crystal & symmetry & system & functional & remark & result \\
\hline
NbNiTe$_{5}$ & Cmcm & negative charge carriers (e⁻) & r²SCAN + spin-orbit coupling & The undoped crystal's own electrons and holes change the coefficient by 10 μV/K or more up to 10²⁰ per cm³ at 300 K, up to 10²¹ at 600 K and up to 10²¹ at 900 K, and the second set's often at heavier doping and lower temperature too. Those values hang on the overlap, and on giving electrons and holes the same relaxation time. r2SCAN can close a real gap. HSE06 gives these bands no gap & Seebeck coefficient S at T = 900 K and doping concentration 1e+18 cm⁻³ -2 uV/K; Seebeck coefficient S at T = 900 K and doping concentration 1e+19 cm⁻³ -2 uV/K; Seebeck coefficient S at T = 900 K and doping concentration 1e+20 cm⁻³ -2 uV/K; Seebeck coefficient S at T = 900 K and doping concentration 1e+21 cm⁻³ -5 uV/K \\
NbOBr$_{3}$ & P$\bar{4}$2$_{1}$m & hole-type charge carriers & HSE06 + spin-orbit coupling & - & Seebeck coefficient S at T = 900 K and doping concentration 1e+18 cm⁻³ 801 uV/K; Seebeck coefficient S at T = 900 K and doping concentration 1e+19 cm⁻³ 603 uV/K; Seebeck coefficient S at T = 900 K and doping concentration 1e+20 cm⁻³ 405 uV/K; Seebeck coefficient S at T = 900 K and doping concentration 1e+21 cm⁻³ 210 uV/K \\
Sc$_{2}$VO$_{4}$(AsO$_{4}$) & I$\bar{4}$m2 & negative charge carriers (e⁻) & HSE06 + spin-orbit coupling & - & Seebeck coefficient S at T = 900 K and doping concentration 1e+18 cm⁻³ -719 uV/K; Seebeck coefficient S at T = 900 K and doping concentration 1e+19 cm⁻³ -521 uV/K; Seebeck coefficient S at T = 900 K and doping concentration 1e+20 cm⁻³ -325 uV/K; Seebeck coefficient S at T = 900 K and doping concentration 1e+21 cm⁻³ -148 uV/K \\
WMo$_{2}$S$_{6}$ & P3m1 & hole-type charge carriers & HSE06 + spin-orbit coupling & - & Seebeck coefficient S at T = 900 K and doping concentration 1e+18 cm⁻³ 607 uV/K; Seebeck coefficient S at T = 900 K and doping concentration 1e+19 cm⁻³ 410 uV/K; Seebeck coefficient S at T = 900 K and doping concentration 1e+20 cm⁻³ 223 uV/K; Seebeck coefficient S at T = 900 K and doping concentration 1e+21 cm⁻³ 80 uV/K \\
Cs$_{2}$Te$_{5}$ & Cmcm & hole-type charge carriers & HSE06 + spin-orbit coupling & - & Seebeck coefficient S at T = 900 K and doping concentration 1e+18 cm⁻³ 256 uV/K; Seebeck coefficient S at T = 900 K and doping concentration 1e+19 cm⁻³ 408 uV/K; Seebeck coefficient S at T = 900 K and doping concentration 1e+20 cm⁻³ 235 uV/K; Seebeck coefficient S at T = 900 K and doping concentration 1e+21 cm⁻³ 105 uV/K \\
SrSiTeO$_{6}$ & P312 & negative charge carriers (e⁻) & HSE06 + spin-orbit coupling & - & Seebeck coefficient S at T = 900 K and doping concentration 1e+18 cm⁻³ -564 uV/K; Seebeck coefficient S at T = 900 K and doping concentration 1e+19 cm⁻³ -367 uV/K; Seebeck coefficient S at T = 900 K and doping concentration 1e+20 cm⁻³ -181 uV/K; Seebeck coefficient S at T = 900 K and doping concentration 1e+21 cm⁻³ -56 uV/K \\
AgAuTeSe$_{3}$ & P2$_{1}$/m & hole-type charge carriers & HSE06 + spin-orbit coupling & - & Seebeck coefficient S at T = 900 K and doping concentration 1e+18 cm⁻³ 23 uV/K; Seebeck coefficient S at T = 900 K and doping concentration 1e+19 cm⁻³ 162 uV/K; Seebeck coefficient S at T = 900 K and doping concentration 1e+20 cm⁻³ 186 uV/K; Seebeck coefficient S at T = 900 K and doping concentration 1e+21 cm⁻³ 76 uV/K \\
cubic SrZrO$_{3}$ & Pm$\bar{3}$m & hole-type charge carriers & r²SCAN + spin-orbit coupling & - & Seebeck coefficient S at T = 900 K and doping concentration 1e+18 cm⁻³ 855 uV/K; Seebeck coefficient S at T = 900 K and doping concentration 1e+19 cm⁻³ 657 uV/K; Seebeck coefficient S at T = 900 K and doping concentration 1e+20 cm⁻³ 459 uV/K; Seebeck coefficient S at T = 900 K and doping concentration 1e+21 cm⁻³ 263 uV/K \\
LaScS3 & Pnma & electrons & r²SCAN + spin-orbit coupling & - & Seebeck coefficient S at T = 900 K and doping concentration 1e+18 cm⁻³ -763 uV/K; Seebeck coefficient S at T = 900 K and doping concentration 1e+19 cm⁻³ -565 uV/K; Seebeck coefficient S at T = 900 K and doping concentration 1e+20 cm⁻³ -368 uV/K; Seebeck coefficient S at T = 900 K and doping concentration 1e+21 cm⁻³ -178 uV/K \\
orthorhombic Sc$_{2}$Mo$_{3}$O$_{12}$ & - & hole-type charge carriers & r²SCAN + spin-orbit coupling & The holes are so heavy that they may hop rather than move in bands, which the calculation assumes & Seebeck coefficient S at T = 900 K and doping concentration 1e+18 cm⁻³ 847 uV/K; Seebeck coefficient S at T = 900 K and doping concentration 1e+19 cm⁻³ 649 uV/K; Seebeck coefficient S at T = 900 K and doping concentration 1e+20 cm⁻³ 451 uV/K; Seebeck coefficient S at T = 900 K and doping concentration 1e+21 cm⁻³ 255 uV/K \\
HgGeTe & P3m1 & electrons & HSE06 + spin-orbit coupling & - & Seebeck coefficient S at T = 900 K and doping concentration 1e+18 cm⁻³ -14 uV/K; Seebeck coefficient S at T = 900 K and doping concentration 1e+19 cm⁻³ -14 uV/K; Seebeck coefficient S at T = 900 K and doping concentration 1e+20 cm⁻³ -14 uV/K; Seebeck coefficient S at T = 900 K and doping concentration 1e+21 cm⁻³ -14 uV/K \\
La$_{2}$ScTaO$_{7}$ & Imma & negative charge carriers (e⁻) & HSE06 + spin-orbit coupling & - & Seebeck coefficient S at T = 900 K and doping concentration 1e+18 cm⁻³ -729 uV/K; Seebeck coefficient S at T = 900 K and doping concentration 1e+19 cm⁻³ -530 uV/K; Seebeck coefficient S at T = 900 K and doping concentration 1e+20 cm⁻³ -333 uV/K; Seebeck coefficient S at T = 900 K and doping concentration 1e+21 cm⁻³ -138 uV/K \\
NaGaO$_{2}$ & Pna2$_{1}$ & negative charge carriers (e⁻) & r²SCAN + spin-orbit coupling & - & Seebeck coefficient S at T = 900 K and doping concentration 1e+18 cm⁻³ -510 uV/K; Seebeck coefficient S at T = 900 K and doping concentration 1e+19 cm⁻³ -314 uV/K; Seebeck coefficient S at T = 900 K and doping concentration 1e+20 cm⁻³ -137 uV/K \\
Rb$_{2}$Pt$_{3}$S$_{4}$ & Fmmm & hole-type charge carriers & HSE06 + spin-orbit coupling & - & Seebeck coefficient S at T = 900 K and doping concentration 1e+18 cm⁻³ 702 uV/K; Seebeck coefficient S at T = 900 K and doping concentration 1e+19 cm⁻³ 504 uV/K; Seebeck coefficient S at T = 900 K and doping concentration 1e+20 cm⁻³ 310 uV/K; Seebeck coefficient S at T = 900 K and doping concentration 1e+21 cm⁻³ 139 uV/K \\
Na$_{5}$MoO$_{4}$N & Cmcm & hole-type charge carriers & r²SCAN + spin-orbit coupling & The holes are so heavy that they may hop rather than move in bands, which the calculation assumes & Seebeck coefficient S at T = 900 K and doping concentration 1e+18 cm⁻³ 920 uV/K; Seebeck coefficient S at T = 900 K and doping concentration 1e+19 cm⁻³ 722 uV/K; Seebeck coefficient S at T = 900 K and doping concentration 1e+20 cm⁻³ 524 uV/K; Seebeck coefficient S at T = 900 K and doping concentration 1e+21 cm⁻³ 328 uV/K \\
KNaTiO$_{3}$ & C2/c & negative charge carriers (e⁻) & r²SCAN + spin-orbit coupling & The electrons are so heavy that they may hop rather than move in bands, which the calculation assumes & Seebeck coefficient S at T = 900 K and doping concentration 1e+18 cm⁻³ -815 uV/K; Seebeck coefficient S at T = 900 K and doping concentration 1e+19 cm⁻³ -617 uV/K; Seebeck coefficient S at T = 900 K and doping concentration 1e+20 cm⁻³ -418 uV/K; Seebeck coefficient S at T = 900 K and doping concentration 1e+21 cm⁻³ -220 uV/K \\
BaPd & Cmcm & electrons & r²SCAN + spin-orbit coupling & The undoped crystal's own electrons and holes change the coefficient by 10 μV/K or more up to 10²⁰ per cm³ at 300 K, up to 10²⁰ at 600 K and up to 10²¹ at 900 K, and the second set's often at heavier doping and lower temperature too. Those values, of which some even have their sign reversed, hang on the overlap, and on giving electrons and holes the same relaxation time & Seebeck coefficient S at T = 900 K and doping concentration 1e+18 cm⁻³ 6 uV/K; Seebeck coefficient S at T = 900 K and doping concentration 1e+19 cm⁻³ 5 uV/K; Seebeck coefficient S at T = 900 K and doping concentration 1e+20 cm⁻³ -7 uV/K; Seebeck coefficient S at T = 900 K and doping concentration 1e+21 cm⁻³ -68 uV/K \\
Sc(NH$_{3}$)Cl$_{3}$ & P$\bar{1}$ & hole-type charge carriers & r²SCAN + spin-orbit coupling & - & Seebeck coefficient S at T = 900 K and doping concentration 1e+18 cm⁻³ 786 uV/K; Seebeck coefficient S at T = 900 K and doping concentration 1e+19 cm⁻³ 588 uV/K; Seebeck coefficient S at T = 900 K and doping concentration 1e+20 cm⁻³ 390 uV/K; Seebeck coefficient S at T = 900 K and doping concentration 1e+21 cm⁻³ 200 uV/K \\
scheelite-type AgReO$_{4}$ & - & hole-type charge carriers & HSE06 + spin-orbit coupling & - & Seebeck coefficient S at T = 900 K and doping concentration 1e+18 cm⁻³ 865 uV/K; Seebeck coefficient S at T = 900 K and doping concentration 1e+19 cm⁻³ 666 uV/K; Seebeck coefficient S at T = 900 K and doping concentration 1e+20 cm⁻³ 468 uV/K; Seebeck coefficient S at T = 900 K and doping concentration 1e+21 cm⁻³ 269 uV/K \\
AgSnVO5 & C2/c & holes & r²SCAN + spin-orbit coupling & The undoped crystal's own electrons and holes change the coefficient by 10 μV/K or more up to 10¹⁸ per cm³ at 900 K, and the second set's often at heavier doping and lower temperature too. Those values hang on the gap, and on giving electrons and holes the same relaxation time. r2SCAN usually makes a gap too narrow. HSE06 gives these bands a gap of 2.76 eV; The holes are so heavy that they may hop rather than move in bands, which the calculation assumes & Seebeck coefficient S at T = 900 K and doping concentration 1e+18 cm⁻³ 797 uV/K; Seebeck coefficient S at T = 900 K and doping concentration 1e+19 cm⁻³ 626 uV/K; Seebeck coefficient S at T = 900 K and doping concentration 1e+20 cm⁻³ 427 uV/K; Seebeck coefficient S at T = 900 K and doping concentration 1e+21 cm⁻³ 226 uV/K \\
YBiO4 & C2/c & holes & HSE06 + spin-orbit coupling & - & Seebeck coefficient S at T = 900 K and doping concentration 1e+18 cm⁻³ 848 uV/K; Seebeck coefficient S at T = 900 K and doping concentration 1e+19 cm⁻³ 650 uV/K; Seebeck coefficient S at T = 900 K and doping concentration 1e+20 cm⁻³ 452 uV/K; Seebeck coefficient S at T = 900 K and doping concentration 1e+21 cm⁻³ 260 uV/K \\
CdBeS$_{2}$ & P$\bar{4}$m2 & negative charge carriers (e⁻) & HSE06 + spin-orbit coupling & - & Seebeck coefficient S at T = 900 K and doping concentration 1e+18 cm⁻³ -463 uV/K; Seebeck coefficient S at T = 900 K and doping concentration 1e+19 cm⁻³ -269 uV/K; Seebeck coefficient S at T = 900 K and doping concentration 1e+20 cm⁻³ -107 uV/K \\
ZrAl$_{8}$C$_{7}$ & R$\bar{3}$m & hole-type charge carriers & r²SCAN + spin-orbit coupling & The undoped crystal's own electrons and holes change the coefficient by 10 μV/K or more up to 10²⁰ per cm³ at 300 K, up to 10²¹ at 600 K and up to 10²¹ at 900 K, and the second set's often at heavier doping and lower temperature too. Those values, of which some even have their sign reversed, hang on the overlap, and on giving electrons and holes the same relaxation time. r2SCAN can close a real gap. HSE06 gives these bands a gap of 0.30 eV & Seebeck coefficient S at T = 900 K and doping concentration 1e+18 cm⁻³ -60 uV/K; Seebeck coefficient S at T = 900 K and doping concentration 1e+19 cm⁻³ -59 uV/K; Seebeck coefficient S at T = 900 K and doping concentration 1e+20 cm⁻³ -48 uV/K; Seebeck coefficient S at T = 900 K and doping concentration 1e+21 cm⁻³ 72 uV/K \\
La5O2NS4 & C2/m & electrons & r²SCAN + spin-orbit coupling & - & Seebeck coefficient S at T = 900 K and doping concentration 1e+18 cm⁻³ -684 uV/K; Seebeck coefficient S at T = 900 K and doping concentration 1e+19 cm⁻³ -486 uV/K; Seebeck coefficient S at T = 900 K and doping concentration 1e+20 cm⁻³ -290 uV/K; Seebeck coefficient S at T = 900 K and doping concentration 1e+21 cm⁻³ -106 uV/K \\